DFT results

Compound	Space group	Functional	Fermi velocity [10⁵ m/s]
YbPdSn2	Cmcm	r2SCAN	5.21
Y5Ni2Bi	I4/mcm	r2SCAN	1.98